DFT-r2SCAN gives NbMo2Al in P42/mmc a B$_0$ of 212 GPa. DFT-r2SCAN gives Pr$_2$Co$_2$Al in C2/c, no. 15 a B$_0$ of 66 GPa. DFT-r2SCAN predicts that ZrWCo in Imma, no. 74 has a B$_0$ of 181 GPa. r2SCAN+rVV10 predicts that Na4InGa3Bi2Sb14 in Pm has a B$_0$ of 26 GPa. r2SCAN+U predicts that monoclinic manganese carbonate (MnCO₃) in P2/c, No. 13 has a B$_0$ of 108 GPa. Measurements on MnCO3 (R-3c) find a bulk modulus of 107 GPa. r2SCAN+rVV10 predicts that Ba$_6$Pt$_2$Si in P$\bar{3}$m1, no. 164 has a B$_0$ of 13 GPa. r2SCAN+D4 gives Sb$_4$As$_2$Te$_3$ in P$\bar{3}$m1, no. 164 a B$_0$ of 39 GPa. r2SCAN+rVV10 gives Ba$_5$O$_4$ in Immm, no. 71 a B$_0$ of 50 GPa. DFT-r2SCAN gives Zn$_3$BeS$_4$ in Pmn2$_1$, no. 31 a B$_0$ of 82 GPa. DFT-r2SCAN predicts that LaAgRu$_4$O$_{12}$ in C2/m, no. 12 has a B$_0$ of 110 GPa. DFT-r2SCAN gives Ti$_2$MoC$_2$N in P$\bar{3}$m1, no. 164 a B$_0$ of 301 GPa. r2SCAN+D4 predicts that WO$_2$ in P6$_3$/mmc, no. 194 has a B$_0$ of 112 GPa.